First-principles data

crystal	space group	system	observed	functional	remark	EA [eV]
sodium nitrite (NaNO2)	#44	(010)-oriented surface, 13.7 Å thick layer	-	HSE06@PBE	-	3.67
SnSiGe2	P3m1	(11-20) surface, 8.2 Å film, hydrogen-capped	-	DFT (r2SCAN)	-	3.36
PbCdTe2 (lead cadmium telluride)	#160	sheet, 2L	-	PBE0@PBE	-	4.13
RbScO2	P63/mmc	(11-20) surface, 6.6 Å film	-	DFT (r2SCAN)	-	0.60
InAlSb2	R3m	(11-20) surface, 9.1 Å film	-	HSE06@PBE	-	3.65
TiO2	-	(100) film, about 14 Å thick, with S for the outermost O	-	rVV10	-	6.28
Zn3SeTe2 (11-20) surface	#156	4.2 Å thick layer	-	RPBE	-	2.54
WMoS3Te	Pm	sheet, 2 layers	-	rev-vdW-DF2	doubtful	5.41
ordered Ga0.2Al0.8As (100) surface	#82	9.0 Å thick layer	-	PBE+D3	-	4.33
ordered GaSe0.25S0.75	#8	sheet, 2L	-	PBE+D3	doubtful	3.97
AlBN2	-	(11-20) film, thickness ~7 Å, Sb replacing the outermost N atoms	-	HSE06@PBE	-	3.59
bismuth sulfide (Bi2S3)	#166	sheet, 1L	-	r²SCAN+D4	-	5.20
BaTe3	P-421m	(100) surface, 7.9 Å film	-	DFT (PBE)	-	3.35
ordered AlAs0.5Sb0.5 (11-20) surface	#160	6.3 Å thick layer	-	DFT (PBE)	-	4.94
Ba2PCl (11-20) surface	#166	6.9 Å thick layer	-	HSE06@PBE	-	2.05
In2Ga2AlAs5	R3m	(11-20) surface, 8.4 Å film	-	DFT (PBE)	-	3.95
tin dioxide (SnO2)	#154	(0001)-oriented surface, 6.4 Å thick layer	SnO2 (rutile, P42/mnm): electron affinity = 4.5 eV (approximate, from conduction band minimum versus vacuum)	SCAN	-	6.68
ordered In0.5Ga0.25Al0.25As (010) surface	#8	6.2 Å thick layer	-	HSE06@PBE	-	4.50
In2GaAsSb2 (11-20) surface	#156	4.5 Å thick layer	-	DFT (PBE)	-	3.77
indium monotelluride (InTe)	#187	sheet, 2L	-	DFT (PBEsol)	-	4.15
ordered Mg0.4Zn0.6Te (010) surface	#160	6.6 Å thick layer	-	PBE+D3	-	3.19
β-Si3N4	P63/m	(0001) surface, 4.4 Å film	Si3N4 (amorphous): electron affinity = 2.1 eV	DFT (PBEsol)	-	4.63
In2SbBi	-	(11-20) film, around 7 Å thick, {110} surface in the parent cubic setting, substitutional P on the outermost Bi sites	-	DFT (PBE)	-	4.37
BP	P63/mmc	sheet, 5 layers	-	HSEsol	-	5.18